DFT results

Calculations on Mn<sub>2</sub>Zn<sub>3</sub>Sb<sub>4</sub> in R3m with r2SCAN+rVV10 yield a magnetic moment per atom of 0.0 μB per atom.
Calculations on Ba3Fe2Sc2Nb2As2N6S in I4/mmm with r²SCAN yield a magnetic moment per atom of 0.0 μB per atom.
With r²SCAN, we obtain for AlMo<sub>3</sub>O<sub>6</sub> in P321 a magnetic moment per atom of 0.0 μB per atom.
With r2SCAN+rVV10, we obtain for Lu<sub>2</sub>SnO<sub>4</sub> in P2/c a magnetic moment per atom of 0.0 μB per atom.
Calculations on GeTaS<sub>4</sub> in Imm2 with r2SCAN+rVV10 yield a magnetic moment per atom of 0.0 μB per atom.
With r²SCAN, we obtain for antiperovskite Mn3AgN a magnetic moment per atom of 2.2 μB per atom.
Calculations on FeIn<sub>2</sub>SiSe<sub>6</sub> in P-4 with r2SCAN+rVV10 yield a magnetic moment per atom of 0.0 μB per atom.
With HSE06, we obtain for Na<sub>8</sub>MgIn<sub>6</sub>TiS<sub>16</sub> in R-3m a magnetic moment per atom of 0.0 μB per atom.
Calculations on Sr<sub>3</sub>V<sub>2</sub>MoGe<sub>3</sub> in Pmmn with r²SCAN yield a magnetic moment per atom of 0.0 μB per atom.
Calculations on V<sub>4</sub>MnNiIrSn in Pmmm with r²SCAN yield a magnetic moment per atom of 0.3 μB per atom.
Calculations on ScTi<sub>4</sub>Co<sub>3</sub>Pd<sub>12</sub> in P4mm with r²SCAN (remark: the magnetic order is undecided) yield a magnetic moment per atom of 0.1 μB per atom.
Calculations on Fe2OsAl in P4/nmm with r²SCAN yield a magnetic moment per atom of 1.3 μB per atom.
With r²SCAN, we obtain for CaCu<sub>3</sub>Ge<sub>2</sub>V<sub>2</sub>O<sub>12</sub> in Pn-3 a magnetic moment per atom of 0.0 μB per atom.
With r²SCAN, we obtain for Mn<sub>3</sub>FeB<sub>16</sub> in P2/m a magnetic moment per atom of 0.0 μB per atom.
Calculations on BaY3InSi2 in I4mm with r²SCAN yield a magnetic moment per atom of 0.0 μB per atom.
Calculations on Tl2NiGeO4 in P-1 with r2SCAN+U yield a magnetic moment per atom of 0.0 μB per atom.
Calculations on Cr<sub>3</sub>TaSe<sub>8</sub> in P6<sub>3</sub>/mmc with r²SCAN yield a magnetic moment per atom of 0.0 μB per atom.
Calculations on Cr<sub>2</sub>Mo<sub>2</sub>N<sub>3</sub> in P6<sub>3</sub>/mmc with r²SCAN yield a magnetic moment per atom of 0.0 μB per atom.
With r2SCAN+rVV10, we obtain for Ni<sub>2</sub>Bi in Cmcm (remark: the magnetic order is undecided) a magnetic moment per atom of 0.2 μB per atom.
Calculations on BaSr<sub>5</sub>As<sub>3</sub> in Cmmm with r²SCAN yield a magnetic moment per atom of 0.0 μB per atom.
Calculations on In<sub>2</sub>WN<sub>4</sub> in P3<sub>1</sub> with r²SCAN yield a magnetic moment per atom of 0.0 μB per atom.
Calculations on Ba5NiO2 in P-3m1 with r²SCAN (remark: the magnetic order is undecided) yield a magnetic moment per atom of 0.0 μB per atom.
Calculations on Ti2C in P-3m1 with optB86b-vdW yield a magnetic moment per atom of 0.0 μB per atom.
With r2SCAN+rVV10, we obtain for SnNb2O5 in P21/c (remark: the magnetic order is undecided) a magnetic moment per atom of 0.0 μB per atom.